At the HSE06 (partly with r2SCAN force constants) + T-matrix and Boltzmann transport level, Fe_Sn in rutile tin dioxide in P42/mnm, No. 136 (charge -1, 5 unpaired electrons, no free-carrier scattering, 1e20 defects/cm³) (remark: the same calculation in r2SCAN missed its lab check on dopants that give free carriers; the defect's scattering is probably a little low; leaves out scattering by the defect's spin or reorientation) shows a κ_L (⊥ c, 300 K) of 37.9 W/m·K and a κ_L ∥ c at 300 K of 55.8 W/m·K.
According to r²SCAN, wurtzite ZnS containing 25 at.% cadmium relative to total cations (stress-free, one quasi-random Zn36Cd12S48 cell, uniform polarization reversal through the layered hexagonal structure) (remark: the same calculation in r2SCAN+rVV10 missed its lab check; real films switch at far lower fields) has an intrinsic coercive field for forward switching, from the steepest slope of the energy path of 30.2 MV/cm and an intrinsic E_c from the steepest slope of the path (backward) of 29.3 MV/cm.
According to LAK on r2SCAN geometries, an O atom (bonded to 2 In and 1 Ga; 3.37 Å from the defect) at an O vacancy (charge +2; the missing O was bonded to 2 In and 2 Ga; nearest metals In at 1.8 Å, Ga at 2.1 Å, In at 2.2 Å, Ga at 2.6 Å and Ga at 3.4 Å) in amorphous indium gallium oxide with an atomic In:Ga ratio of 2:1 (remark: such values missed their lab check; a learned potential made the glass; includes a lasting rearrangement of the glass) has a ¹⁷O quadrupole coupling constant (C_Q) of -3.33 MHz.
According to r2SCAN on r2SCAN+rVV10 geometries, reacted F2 (split into 2 × F (on Al)) on amorphous Al2O3 with 7.2 F per nm² (coverage 0.90 per nm²) (remark: one small patch, and a learned potential made the glass; the surface is metastable, as it has a lower form; other products may be lower) has a change in the vacuum energy level from the adsorbate-free to the adsorbate-covered surface of 0.08 eV.